compound; system; method; remark; d(O–Hf) of the new bond in the product [Å]
HfF4(100); ligand transfer F* + CH3COOH → CH3COO* + HF, which hands CH3COO to a top Hf atom (originally bonded to 6 F), 1.52 nm² cell; r2SCAN+rVV10; the product has a lower form; 2.17